DFT results

crystal; symmetry; system; functional; result
ordered Mg0.5Hg0.5Se0.75S0.25; Fmm2, no. 42; -; PET-OMat-S+D3(BJ) (machine-learned potential); "transverse acoustic velocity v_T in polycrystalline form 1.569 km s⁻¹; elastic Debye temperature θ_D 176.4 K"
YSeH; P-6m2; (11-20) surface, 3.8 Å film; HSE06@PBE; ionisation energy 6.18 eV